formula & symmetry & method & result \\
\hline
orthorhombic Cs$_2$Li$_2$CdHgSe$_4$ & C222 & hybrid DFT (HSE06) & calculated energy band gap 2.1 eV \\
monoclinic VPdTe$_4$ & Cm & HSE06+D3(BJ) & net spin moment 0.2 μ_B/atom \\